Calculated properties

formula; space group; system; theory; remark; result
diamond cubic Si; -; S–H complex (S_Si–H_i), charge +1, C3v symmetry, atom: the defect's S, with 3 Si as neighbours; r2SCAN; -; "single-atom (Einstein) wavenumber (stiffest axis, with all other atoms held) 275 cm-1; single-atom (Einstein) wavenumber (middle axis, with all other atoms held) 273 cm-1; single-atom (Einstein) wavenumber (softest axis, with all other atoms held) 211 cm-1"
acid hydrolysis of the Si–C bond in the low-k organosilicate cluster model Si(OSiH3)(OH)2-CH3 by aqueous H3O⁺; -; dissociative mechanism, 3 additional explicit waters, etchant concentration 1 mol/L; PBE0-D3(BJ)/SMD//B3LYP-D4; "this method missed its lab check; probably too high, as the hydronium must stay beside the bond"; "Gibbs energy barrier at 25 °C (largest rise from the reactants or any minimum reached first) 168.3 kJ/mol; log10 of the Eyring rate per bond in s⁻¹ (25 °C, 1 mol/L of etchant) -16.7"
polar orthorhombic Hf0.5Zr0.5O2 (space group 29) with a cation-site Ce fraction of 6.25%; -; (111) epitaxial film, 0% biaxial strain, alloy modeled by one Hf15Zr15Ce2O64 SQS; PBEsol; not checked against measurements; calculated band gap (counting any defect levels) 2.09 eV
cubic MgO; Fm-3m; interstitial Zn; r2SCAN with HSE06 band edges; "a further charge may be stable; a lower state may be missing"; "highest stable charge 2 e; lowest stable charge 0.00 e"